Simulation summary

At the MACE-MPA-0 (machine-learned potential) level, Fe2CoPd3Ni2 in Pmmm shows an incompressibility of 176 GPa.
At the PBEsol level, YInN2 in P4/mmm shows an incompressibility of 167 GPa.
At the SevenNet-0 (machine-learned potential) level, CoSb3 in Im-3 shows an incompressibility of 82 GPa. In the lab, it shows a bulk modulus of 93 GPa (skutterudite).
According to vdW-DF, NiSBr in Pmmn has an incompressibility of 27 GPa.
At the PET-OMat-S (machine-learned potential) level, GeScBiTe4 in Cmme shows an incompressibility of 44 GPa.
According to PET-MAD-S 1.6 (machine-learned potential), Nb6AlSiC4 in P-6m2 has an incompressibility of 202 GPa.
At the SevenNet-0 (machine-learned potential) level, Zr2WTaSi4 in Pm shows an incompressibility of 166 GPa.
According to LDA, MgGeN2 (magnesium germanium nitride) in R3m has an incompressibility of 144 GPa.